crystal  symmetry  functional  result
LiIn2GaF6  Fm-3m  r2SCAN  electrons per atom (filled shells, In 5s) 1.8; band centre from the valence band top (filled shells, In 5s) -1.31 eV; electrons per atom (filled shells, In 5p) 0.5; band centre from the valence band top (filled shells, In 5p) -4.75 eV; electrons per atom (filled shells, Ga 4s) 0.4; band centre from the valence band top (filled shells, Ga 4s) -7.88 eV
lead chlorobromide (PbBrCl)  Pnma  r2SCAN+rVV10  electrons per atom (filled shells, Pb 6s) 2.0; band centre from the valence band top (filled shells, Pb 6s) -5.95 eV; electrons per atom (filled shells, Pb 6p) 1.3; electrons per atom (filled shells, Br 4p) 5.4; band centre from the valence band top (filled shells, Br 4p) -1.06 eV; electrons per atom (filled shells, Cl 3p) 5.5
La1 O6 Rh1 Sr3  R-3c  r2SCAN  electrons per atom (filled shells, La 5d) 1.3; band centre from the valence band top (filled shells, La 5d) -3.36 eV; electrons per atom (filled shells, La 4f) 0.3; band centre from the valence band top (filled shells, La 4f) -2.39 eV; electrons per atom (filled shells, Rh 4d) 7.3; band centre from the valence band top (filled shells, Rh 4d) -2.48 eV
Au2SnAs  R-3m  r2SCAN  electrons per atom (filled shells, Au 5d) 9.6; band centre from the Fermi level (filled shells, Au 5d) -4.75 eV; electrons per atom (filled shells, Sn 5s) 1.7; band centre from the Fermi level (filled shells, Sn 5s) -7.00 eV; electrons per atom (filled shells, Sn 5p) 2.4; band centre from the Fermi level (filled shells, Sn 5p) -3.53 eV
Cs2 O12 Pa3 Pu1  R-3m  r2SCAN  electrons per atom (filled shells, Pu 6d) 1.6; band centre from the valence band top (filled shells, Pu 6d) -3.36 eV; electrons per atom (filled shells, Pu 5f) 4.7; band centre from the valence band top (filled shells, Pu 5f) -1.88 eV; electrons per atom (filled shells, O 2p) 4.5; band centre from the valence band top (filled shells, O 2p) -1.94 eV
Hf(HPO3)2  P-3m1  r2SCAN+rVV10  electrons per atom (filled shells, Hf 5d) 1.7; band centre from the valence band top (filled shells, Hf 5d) -3.99 eV; electrons per atom (filled shells, H 1s) 1.0; band centre from the valence band top (filled shells, H 1s) -3.73 eV; electrons per atom (filled shells, P 3p) 1.4; band centre from the valence band top (filled shells, P 3p) -5.29 eV
Ti7P4  C2/m  r2SCAN  electrons per atom (filled shells, Ti 3d) 3.0; band centre from the Fermi level (filled shells, Ti 3d) -1.78 eV; electrons per atom (filled shells, P 3p) 3.9; band centre from the Fermi level (filled shells, P 3p) -4.12 eV
Pt2 Ti3 Zn2  Cmmm  r2SCAN  electrons per atom (filled shells, Ti 3d) 3.0; band centre from the Fermi level (filled shells, Ti 3d) -1.87 eV; electrons per atom (filled shells, Pt 5d) 8.9; band centre from the Fermi level (filled shells, Pt 5d) -4.07 eV; electrons per atom (filled shells, Zn 3d) 9.9; band centre from the Fermi level (filled shells, Zn 3d) -7.61 eV